DFT results

[ωB97M-V//ωB97X-D3(BJ)] gaseous ZnCl: multiplicity of the electronic ground state = 2
[ωB97M-V//ωB97X-D3(BJ)] gaseous IrH(PF3), name: hydrido(trifluorophosphine)iridium: 2S+1 (ground state) = 1